DFT results

Calculations on AgNi(CO3)2 (C2/c) with HSE06 yield a max. abs. magnetic moment per Ni atom (within atomic spheres) of 1.75 μB and a max. abs. magnetic moment per Ag atom (within atomic spheres) of 0.48 μB.